Calculated properties

With r2SCAN+rVV10, we obtain for cubic MgLaNi4 in F-43m an energy of formation of -0.25 eV/atom. With TM, we obtain for hexagonal NaF2H in P63/mmc an energy of formation of -2.22 eV/atom. When NaF2H (R-3m) is measured, the formation enthalpy is -906 kJ/mol (298 K). Calculations on orthorhombic Sc9HfZr2 in Immm with BEEF-vdW yield an energy of formation of 0.05 eV/atom. With PET-OMat-S (machine-learned potential), we obtain for monoclinic Ga5P2AsBi2 in C2 an energy of formation of -0.16 eV/atom. Calculations on cubic Li2IrIn in F-43m with rSCAN yield an energy of formation of -0.31 eV/atom. With HSE06, we obtain for Ta3MoSi2 in Fmm2 an energy of formation of -0.57 eV/atom. Calculations on SrTa2Pt2 in I4/mmm with PBEsol yield an energy of formation of -0.31 eV/atom. With MS2, we obtain for cubic Zr4C3O in Pm-3m an energy of formation of -1.43 eV/atom. With r2SCAN, we obtain for Cu3Si2 in R-3m an energy of formation of 0.12 eV/atom. With r2SCAN+rVV10+SOC, we obtain for rhombohedral BaMgAg2 in R-3m an energy of formation of -0.21 eV/atom. With rVV10, we obtain for rhombohedral GeSbSe3 in R3m an energy of formation of -0.20 eV/atom. With LDA, we obtain for monoclinic In6P3Sb2As in C2/m (remark: doubtful: it includes the strain energy of another functional's geometry) an energy of formation of -0.02 eV/atom.